Simulation summary

substrate-free ZrO2 film 6 cation layers thick, cut parallel to the (-111) plane of the monoclinic P21/c crystal, with 2 H2O taken up on each face, doped with 1 Al for Zr and 1 interstitial H per 44 Å² cell, dopants in the middle layers / PBEsol on r2SCAN+rVV10 geometries (remark: not checked against measurements; sensitive to the arrangement of H) / abs. change in face-to-face E_vac offset (doped vs. undoped) 0.23 eV